| Compound | Case | Functional | Remark | Shortest bond from adsorbate Co to surface Cu [Å] | Shortest bond from adsorbate C to surface Cu [Å] | Largest Co-C bond length change upon adsorption [Å] | Largest C-H bond length change upon adsorption [Å] | Largest change in carbon-carbon bond length on adsorption [Å] |
|---|---|---|---|---|---|---|---|---|
| CoCp(CO)2 adsorbed on bare Cu(100) | coverage 0.99 per nm², intact | r2SCAN+rVV10 | partly dissociated, with a bond stretched by over 18% | 2.37 | 2.16 | 2.275 | 0.086 | 0.055 |